{"formula": "Zr₅O₈", "sg": "R3̄m", "xc": "PBEsol", "ΔE_f [eV/atom]": -3.06}
{"formula": "r-TiAl₂", "case": "nickel at the titanium position (Ni_Ti), 1 in 8", "xc": "PBEsol", "ΔE_sub [eV]": 0.90}
{"formula": "ordered Cd₀.₂Zn₀.₈Se₀.₆Te₀.₄", "sg": "Imm2", "case": "(010)-oriented surface, 6.3 Å film", "xc": "r²SCAN", "remark": "doubtful: it includes the strain energy of another functional's geometry", "E_surf [J/m²]": 0.38}
{"formula": "ordered CdS₀.₅Se₀.₅", "sg": "Pm", "case": "copper at the cadmium position (Cu_Cd) (site 1 of 6), 1 in 12", "xc": "HSE06", "remark": "doubtful: a hybrid seldom loses a moment, so this one has probably kept a false state from its start", "calculated largest spacing between adjacent energy levels near the Fermi level [eV]": 1.394, "calculated occupied-unoccupied gap [eV]": 0.000, "M_tot per cell [μB]": 0.000, "largest local spin magnetic moment μ_spin [μB]": 0.000}
{"formula": "Mg3TiRh4", "sg": "R-3m", "case": "(10-10) surface, 6.3 Å film", "xc": "HSE06", "calculated band gap [eV]": 0.00}
{"formula": "UIrGa5", "sg": "P4/mmm", "case": "neutral Ir vacancy, 28-atom cell, from the pure elements", "xc": "TM", "remark": "doubtful: it includes the strain energy of another functional's geometry", "formation energy E_f [eV]": 2.83}
{"formula": "Y₂Ir₃AuSi₄", "sg": "C222", "xc": "TASK", "D(E) averaged from about 0.4 eV below to about 0.4 eV above E_F [states/eV per atom]": 0.440}
{"formula": "Mo2NbVSe8", "sg": "Pmm2", "xc": "rVV10", "ΔE_f [eV/atom]": -0.64}
{"formula": "NbWO₄", "sg": "I4₁md", "xc": "HISS", "D(E) averaged from about 0.4 eV below to about 0.4 eV above E_F [states/eV per atom]": 0.270}
{"formula": "SrGaN", "sg": "P4/nmm", "xc": "PBEsol", "ΔE_f [eV/atom]": -0.68}
{"formula": "V₂Se₃", "sg": "Cm", "case": "manganese at the vanadium position (Mn_V) (site 2 of 3), 1 in 12", "xc": "PBEsol", "remark": "doubtful: the moment doesn't fit the electron count, so bands are partly filled on this k-mesh", "D(E) averaged from about 0.4 eV below to about 0.4 eV above E_F [states/eV per atom]": 0.675, "degree of spin polarisation around E_F [%]": 14.97, "M_tot per cell [μB]": 9.085, "largest local spin magnetic moment μ_spin [μB]": 3.884}
{"formula": "Ag2HfP2", "sg": "C2/m", "xc": "HSE06", "remark": "doubtful", "calculated band gap [eV]": 0.22}
{"formula": "SrAgIn", "sg": "P6̄2m", "case": "(101̄0)-oriented surface, 6.7 Å film", "xc": "HISS", "calculated band gap [eV]": 0.00}
{"formula": "Ta5Mo4Fe", "sg": "P4/mmm", "case": "neutral Ta-on-Fe antisite, 40-atom cell", "xc": "r²SCAN", "remark": "doubtful", "M_tot per cell [μB]": 1.856}
{"formula": "MgPt₆Sn", "sg": "P4/mmm", "case": "neutral missing magnesium atom (V_Mg), 32-atom cell, from the pure elements", "xc": "r²SCAN", "formation energy E_f [eV]": 3.56}
{"formula": "Sc₃InAl₂N₆", "sg": "Pmmm", "case": "silicon at the aluminum position (Si_Al), 1 in 8", "xc": "r2SCAN+SOC", "remark": "doubtful: it includes the strain energy of another functional's geometry", "ΔE_sub [eV]": 2.27}
{"formula": "Ga₃PAs₂", "sg": "C222₁", "case": "neutral arsenic-on-phosphorus antisite defect (As_P), 24-atom cell, from the pure elements", "xc": "PBEsol", "formation energy E_f [eV]": 0.20}
{"formula": "Si₆CGe₅", "sg": "C222", "case": "gallium at the silicon position (Ga_Si) (next to 1 C), 1 in 12", "xc": "HSE06", "calculated occupied-unoccupied gap [eV]": 0.000}
{"formula": "Sr₂HfCoO₆", "sg": "I4/mmm", "case": "carbon at the oxygen position (C_O), 1 in 18", "xc": "HSE06", "M_tot per cell [μB]": 1, "largest local spin magnetic moment μ_spin [μB]": 0.378}
{"formula": "In2AlAs3", "sg": "Cm", "case": "Hg substituting for Al, 1 in 5", "xc": "LDA", "remark": "doubtful: it includes the strain energy of another functional's geometry", "ΔE_sub [eV]": 1.64}
{"formula": "TiCo₅Al₄", "sg": "P4/mmm", "case": "neutral titanium-on-aluminum antisite defect (Ti_Al) (next to 5 Al, 8 Co and 1 Ti), 40-atom cell, from the pure elements", "xc": "PET-OMat-S (machine-learned potential)", "formation energy E_f [eV]": 0.26}
{"formula": "SnZnO2", "sg": "Pm", "case": "neutral Sn interstitial, 32-atom cell", "xc": "HSE06", "calculated largest spacing between adjacent energy levels near the Fermi level [eV]": 0.973, "calculated occupied-unoccupied gap [eV]": 0.973}
{"formula": "La₂ScTe₂S₂", "sg": "I4/mmm", "case": "(100)-oriented surface, 9.5 Å film", "xc": "HSE06", "D(E) averaged from about 0.2 eV below to about 0.2 eV above E_F [states/eV per atom]": 0.443}
{"formula": "AsP", "sg": "P3m1", "case": "sheet, 4 layers", "xc": "v2-sregTM", "remark": "doubtful: the smearing may have much effect on the result", "electron affinity [eV]": 5.33}
{"formula": "Co₄Pt₆Ni₂CuAu₃", "sg": "P1", "xc": "MACE-MPA-0 (machine-learned potential)", "transverse sound velocity v_t of the polycrystalline aggregate [km/s]": 1.960, "Debye temperature from elastic wave velocities [K]": 270.8}
{"formula": "TiMo", "sg": "Pmmn", "case": "(010) surface, 7.9 Å film", "xc": "PET-OMAD-S (machine-learned potential)", "E_surf [J/m²]": 2.69}
{"formula": "La₂AlSi", "sg": "Amm2", "case": "(010)-oriented surface, 9.0 Å film", "xc": "PBEsol", "work function Φ [eV]": 3.05}
{"formula": "LiHTe", "sg": "Pmc2₁", "case": "(110)-oriented surface, 7.4 Å film", "xc": "PBEsol", "E_surf [J/m²]": 0.16}
{"formula": "D022 vanadium trialuminide", "sg": "I4/mmm", "case": "palladium at the vanadium position (Pd_V), 1 in 9", "xc": "r2SCAN+SOC", "D(E) averaged from about 0.4 eV below to about 0.4 eV above E_F [states/eV per atom]": 0.247}
{"formula": "Ba3GeO", "sg": "Pnma", "case": "(100) surface, 11.3 Å film", "xc": "SOGGA", "electron affinity [eV]": 1.70}
{"formula": "Ta2WMo2Si3", "sg": "C2/c", "case": "neutral Mo-on-Si antisite (next to 4 Mo, 2 Si and 4 Ta), 32-atom cell, from the pure elements", "xc": "HSE06", "remark": "doubtful: it includes the strain energy of another functional's geometry", "formation energy E_f [eV]": 3.18}
{"formula": "Ru₂PtGa₃", "sg": "P4/mmm", "case": "manganese at the ruthenium position (Mn_Ru), 1 in 8", "xc": "r2SCAN+rVV10", "ΔE_sub [eV]": 0.24}